At the MACE-MPA-0 (machine-learned potential) level, WCrB$_{8}$ (Pmmm, No. 47) shows a shear modulus (Hill average) of 214.5 GPa, a Young's modulus (Hill average) of 523.1 GPa, a highest zone-centre vibration of the computed cell of 897.8 cm⁻¹, an energy of mixing from CrB4 and WB4 in the Pnnm structure of -7.782 meV/atom, a Poisson's ratio (Hill average) of 0.219 and a longitudinal speed of sound in a polycrystal of 9.509 km/s.

According to PET-OMAD-S (machine-learned potential), Al$_{6}$VTa (P4/mmm, No. 123) has a shear modulus (Hill average) of 90.24 GPa, a Young's modulus (Hill average) of 219.0 GPa, an elastic constant C11 of 223.3 GPa, an elastic constant C12 of 109.1 GPa, an elastic constant C13 of 54.98 GPa and an elastic constant C33 of 260.7 GPa.